Simulation summary

[r2SCAN] orthorhombic Sc5P4Se (Immm, No. 71), fixed Sc5As4Se cell: average nearest-neighbor distance ⟨d_NN⟩ = 2.695 Å, mean distance d_avg of the 6 nearest atoms from the P site = 2.720 Å
[r2SCAN] tetragonal YRh2Al2 (I4/mmm, No. 139), fixed YCo2Al2 cell: average nearest-neighbor distance ⟨d_NN⟩ = 2.507 Å, mean distance d_avg of the 5 nearest atoms from the Rh site = 2.385 Å
[r2SCAN] trigonal CdZn2O3 (P3m1, No. 156), +2.25% biaxial (10-10) strain at constant perpendicular cell length: average nearest-neighbor distance ⟨d_NN⟩ = 2.040 Å, minimum first-shell distance around Cd = 2.184 Å, longest Cd–X distance (X = first-shell neighbor) = 2.248 Å
[PBEsol] MnNiGe (P63/mmc), spins up-down-up-down: average nearest-neighbor distance ⟨d_NN⟩ = 2.404 Å